Computed values

Formula; Theory; Remark; Adsorption energy E_ads (negative = bound) [eV]; Formation energy referenced to gas-phase CH4 and H2 [eV]
CH3CCH adsorbed on Al/Sc-terminated Al3Sc(111); optB88-vdW//rev-vdW-DF2; the same calculation in rev-vdW-DF2 missed its lab check; -2.24; 2.53